1. Ge₃Sb₂Se₃Te₃ (space group C2/m), ε_biax = +1.6% in the (001) plane: MACE-MPA-0 (machine-learned potential) strain energy 3.735 meV/atom, mean in-plane stress σ_∥ (positive = tensile) 1.316 GPa
2. WMo (space group Cmmm), +3% shear strain between [100] and [001]: PET-MAD-S 1.6 (machine-learned potential) strain energy 4.737 meV/atom, τ 3.183 GPa
3. orthorhombic MgGeN2 (space group Pna21), -0.75% biaxial strain in the (001) plane: DFT (PBEsol) strain energy 1.489 meV/atom, mean in-plane stress σ_∥ (positive = tensile) -2.600 GPa
4. PbZnSSe (space group P3m1), +3% strain applied along the [0001] axis: DFT-LDA strain energy 1.038 meV/atom, σ (uniaxial, tension positive) 0.437 GPa
5. Al₈P₂As₃Sb₃ (space group P3m1), +1.2% strain applied along the [0001] axis: r2SCAN meta-GGA strain energy 1.499 meV/atom, σ (uniaxial, tension positive) 1.625 GPa
6. PbSn3O4, sheet, +1.2% uniaxial strain along a shortest lattice vector: DFT (PBEsol) strain energy 0.195 meV/atom, uniaxial membrane stress (negative in compression) 0.193 N/m
7. CdZrCSe (space group P3m1), ε = +2% along [0001], all other strain components zero: PBE+D2 strain energy 1.756 meV/atom, σ (uniaxial, tension positive) 1.218 GPa
8. α-LiAlO2 (space group R-3m), -1% uniaxial strain along [0001]: RPBE strain energy 0.646 meV/atom, σ (uniaxial, tension positive) -2.442 GPa
9. SnSi₉ (space group R3m), [112̄0]–[0001] shear strain: +0.75%: GFN1-xTB (tight binding) strain energy 0.136 meV/atom, τ 0.253 GPa
10. In2SbBi (space group P21/m), +2.4% biaxial strain in the (001) plane: PET-OMAD-S (machine-learned potential) strain energy 3.043 meV/atom, mean in-plane stress σ_∥ (positive = tensile) 0.639 GPa
11. MgZnO₂ (space group P3m1), -0.75% strain applied along the [0001] axis: PET-OMat-S (machine-learned potential) strain energy 0.248 meV/atom, σ (uniaxial, tension positive) -0.848 GPa
12. Mg₃ZnO₄ (space group Pm3̄m), +0.5% strain applied along the [110] axis: rigid-ion Morse (force field) strain energy 0.193 meV/atom, σ (uniaxial, tension positive) 1.300 GPa